First-principles data

Formula; Symmetry; System; Functional; Remark; Result
VSiSb; P4/nmm, No. 129; -; DFT (LDA); -; DOS near EF (about ±0.2 eV) 0.263 states/eV per atom
BeTl2GeTe4; I-42m; (001) surface, 16.4 Å film; DFT-PBEsol; -; valence band maximum below the vacuum level 4.71 eV
ZrNb2C3; Immm, No. 71; (010) facet, 6.8 Å film; DFT (r2SCAN); -; DOS near EF (about ±0.2 eV) 0.241 states/eV per atom
Be2SnSiP4; I-4; (100) surface, 5.2 Å film; hybrid DFT (HSE06); -; calculated smallest valence-to-conduction band gap at the same k-point 1.033 eV
Ba2SrAg; R3m, No. 160; (11-20) facet, 9.0 Å film; DFT-PBEsol; -; DOS near EF (about ±0.2 eV) 1.503 states/eV per atom
Ni2GeSi; Pmc21, No. 26; (010) facet, 5.6 Å film; DFT (r2SCAN); -; calculated band gap 0.00 eV
TiPt2Al4; R-3m; (10-11) surface, 10.9 Å film; DFT (LDA); -; magnetization M 0.00 Bohr magnetons per atom
MnCr2TeO8; Cmmm; -; hybrid DFT (HSE06); not the ground state; max. atomic spin moment ms 2.882 μB
CsCl-type LaAg; -; palladium atom occupying a silver lattice site, 1 in 16; optB88-vdW; -; DOS near EF (about ±0.4 eV) 1.144 states/eV per atom
AuGaSe2; Pna21; -; DFT (r2SCAN); -; average electron effective mass 0.30 m₀
Cd3Zn5S2Te6; Cm, No. 8; gallium atom occupying a cadmium lattice site (next to 1 S and 3 Te), 1 in 6; DFT (r2SCAN); -; substitutional energy 0.98 eV
Hf3ZnGa3; C2/m, No. 12; -; r2SCAN+SOC; doubtful: it includes the strain energy of another functional's geometry; formation enthalpy -0.52 eV per atom
Nb8Au; I4/mmm, No. 139; (100) facet, 14.5 Å film; r2SCAN+SOC; doubtful: it includes the strain energy of another functional's geometry; surface energy per unit area 2.93 J/m2
Mg7In; P-6m2, No. 187; tin atom occupying a magnesium lattice site (site 2 of 3), 1.59% Sn; hybrid DFT (HSE06); -; DOS near EF (about ±0.4 eV) 0.357 states/eV per atom
Pd3AuSn; C2/c, No. 15; (001) facet, 4.6 Å film; DFT (r2SCAN); -; "mean nearest-neighbour distance 2.723 Å; slab thickness d between the centres of the outermost atoms 2.608 Å; minimum interatomic distance 2.700 Å"
Sc2HfP2; P4/mbm, No. 127; tellurium atom occupying a phosphorus lattice site, 1 in 16; DFT (r2SCAN); -; DOS near EF (about ±0.4 eV) 0.646 states/eV per atom